Calculated properties

| Formula | Symmetry | Case | Theory | Remark | Result |
|---|---|---|---|---|---|
| ordered In<sub>0.5</sub>Al<sub>0.5</sub>Cl<sub>3</sub> | - | Se replacing Cl in a sheet, 1-in-24 replacement | hybrid DFT (HSE06) | doubtful | EA 5.7 eV |
| SrAlSiN<sub>3</sub> | P2<sub>1</sub>, no. 4 | neutral Si-on-Al antisite defect, 48-atom cell, chemical potentials of the pure elements | DFT (r2SCAN) | - | formation enthalpy 3.1 eV |
| Ca<sub>2</sub>Rh<sub>3</sub>Zn | R-3m, no. 166 | neutral Rh vacancy, 24-site supercell | DFT (r2SCAN) | - | mean radial displacement of the defect's first coordination shell (positive outward) 0.014 Å; max. displacement of host atoms 0.065 Å |
| TaNb<sub>2</sub>MoSe<sub>8</sub> | Pmm2, no. 25 | neutral Se vacancy (site 3 of 4), 24-atom cell, chemical potentials of the pure elements | PET-MAD-S 1.6 (machine-learned potential) | doubtful: it includes the strain energy of another functional's geometry | formation enthalpy 2.6 eV |
| kesterite copper zinc germanium sulfide | #82 | Te_{Cu} center (site 2 of 2), site fraction 1/8 | DFT (r2SCAN) | doubtful: a label or description may not fit the structure that was computed | mean dopant-site bond length (CN = 4) 2.709 Å |
| ZrCo<sub>2</sub>P<sub>2</sub> | P-3m1, no. 164 | (11-20) slab, film thickness 7.3 Å | hybrid DFT (HSE06) | - | electronic density of states near the Fermi level (within about 0.2 eV) 0.507 states/eV per atom |
| Ba<sub>4</sub>Pd<sub>3</sub> | I-43d, no. 220 | Ni replacing Pd, 1-in-12 replacement | r2SCAN+rVV10 | - | electronic density of states near the Fermi level (within about 0.4 eV) 0.561 states/eV per atom |
| Fe<sub>6</sub>GaSi | P4/mmm, no. 123 | - | DFT (PBEsol) | - | C<sub>13</sub> 187.5 GPa; C<sub>33</sub> 265.2 GPa; C<sub>44</sub> 161.9 GPa; highest spin moment of any atom 2.541 Bohr magnetons; ν (Hill average) 0.310 |